BaCrH4 (P4/mmm); r2SCAN; formation energy -0.30 eV per atom
HgPb5Bi2 (I4/mmm); r2SCAN+rVV10; calculated density 11.41 g/cc
Tl4TiS4 (P-1); r2SCAN+rVV10; calculated density 6.48 g/cc; cohesive energy per atom 3.78 eV per atom
Zn2SnO4 (Pbam); r2SCAN; CBM effective mass 0.22 m₀; vs experiment: Zn2SnO4 (Fd-3m): electron mass 0.23 m_e